Experimentally, YB12 (Fm-3m) has a Debye temperature of 1040 K.
Q: What does DFT-r2SCAN give for yttrium dodecaboride (YB<sub>12</sub>) in Fm-3m?
A: The maximum phonon frequency is 1048 cm^-1, the average phonon wavenumber is 625 cm^-1, the first-moment Debye temperature is 1200 K, the width of the largest phonon bandgap is 42 cm^-1, the zero-point energy correction is 116.3 meV per atom and the c<sub>v</sub> at 298 K is 0.760 J/(g K).